DFT results

| crystal | case | method | remark | result |
|---|---|---|---|---|
| Si DB with three Si nearest neighbours near the interface of Si(001)/SiO₂/HfO₂ | interface 1 (SiO₂ on the upper Si(001) face), 0.6 Å into the Si | TASK | one site in one model; the same calculation in HSE06 failed its lab check | transition level above valence band of Si (0/-1) 0.51 eV |
| interstitial H near the interface of SiO2 on Si(111) | 0.1 Å into the amorphous SiO2 from interface 2, bonded to 2 Si at charge +1, bonded to 1 Si at charge -1 | TASK | one site in one model; the same calculation in HSE06 missed its lab check | transition level above valence band of Si (+1/-1) 0.66 eV |